Crystal; Theory; Adsorption energy of the last O atoms [eV]; Mean O adsorption energy [eV]
O* on Pt_ML/Ru(0001) after O2 exposure (1 L, T = 450 K); the mean of r2SCAN and BEEF-vdW; -0.37; -0.31